Simulation summary

HISS predicts that a neutral Ni vacancy (site 1 of 3) in La2IrNi4Sb3 (P-4m2) (30-atom cell) has a density of states within about 0.4 eV of the Fermi level of 0.575 states/eV per atom.